DFT results

compound  space group  functional  average nearest-neighbor distance at the 7-coordinate Al site [Å]
LaAlSe2  P21  DFT (r2SCAN)  3.017